crystal, symmetry, case, method, remark, result
Na3LaAc2Te6, C2/m, -, PET-OMat-S (machine-learned potential), -, bulk elastic modulus 24 GPa
BaSrF2, "C2/m, No. 12", -, DFT-HSE06, -, atomic volume 28.7 A^3/atom
AlPO4, I-4, -, DFT-r2SCAN, doubtful: two programs disagree under PBEsol, mean distance to the closest neighbouring atom 1.559 Å
Rb4MgP2, "R-3m, No. 166", -, DFT-HSE06, -, Debye temperature from elastic constants 158.4 K
TeAsF, "P3m1, No. 156", -, PET-MAD-S 1.6+D3(BJ) (machine-learned potential), doubtful: it relaxed to a cell whose proportions differ from the given one's by over 8%, bulk elastic modulus 46 GPa
CsRbLi4Br6, C2/m, -, PET-MAD-S 1.6 (machine-learned potential), -, ΔHf -1.93 eV atom⁻¹
KZrAsO5, "C2/c, No. 15", -, SevenNet-0 (machine-learned potential), -, atomic volume 15.3 A^3/atom
Y2SnTe4, "C2/m, No. 12", -, DFT-r2SCAN, -, orientationally averaged effective hole mass (harmonic average) 0.619 mₑ
Al2CO, R-3m, at 12 GPa, DFT-PBEsol, -, lowest optical phonon frequency at Γ (imaginary shown as negative) 148.8 1/cm; lattice thermal conductivity (κxx + κyy + κzz)/3 at 300 K 27.61 W m-1 K-1; basal-plane (⊥ c) lattice thermal conductivity at T = 300 K 29.31 W m-1 K-1; mean κ_lat of the monoisotopic crystal at T = 300 K 27.64 W m-1 K-1
Cd2SnO4, "C2/m, No. 12", -, DFT-HSE06, -, calculated E_gap 1.95 eV
VSe, "P63/mmc, No. 194", +2% uniaxial deformation along [0001], MACE-MPA-0 (machine-learned potential), not the ground state, lowest optical phonon frequency at Γ (imaginary shown as negative) 156.8 1/cm
PbLaS2F, "P4/nmm, No. 129", -, optPBE-vdW, -, atomic volume 24.8 A^3/atom
NaBeSb, "P63/mmc, No. 194", -, AK13, -, calculated E_gap 1.81 eV
Ba4Pb3O10, I4/mmm, -, MACE-MPA-0 (machine-learned potential), -, bulk elastic modulus 87 GPa
Co2SbAsS2, P21, +1% uniaxial strain along [001], DFT-PBEsol, without LO-TO splitting, top zone-centre optical mode 383 1/cm
LiAgGa2Se4, "I-4, No. 82", -, DFT-PBEsol, -, isotropic aggregate VP 3.782 km s⁻¹; polycrystalline shear wave velocity 1.896 km s⁻¹; Debye temperature from elastic constants 220.7 K